Simulation summary

## monoclinic ZrO2 (space group P21/c), interstitial N, net spin 1 μB at charge +2 and 0 μB at charge +1
r2SCAN meta-GGA results
remark: the host also self-traps holes; such energies were too low in their lab check
vertical excitation energy from the VBM to the defect level, initial charge state +2: 3.25 eV